compound & space group & functional & average volume per atom [Å^3/atom] \\
\hline
orthorhombic WAl$_3$ & Fmmm & LDA & 15 \\
Sr3Zn3SiGe2 & R32 & PET-OMat-S (machine-learned potential) & 25 \\
TaW4Al6 & Amm2 & EAM (force field) & 18 \\
SnGeO3 & R-3 & rev-vdW-DF2 & 16 \\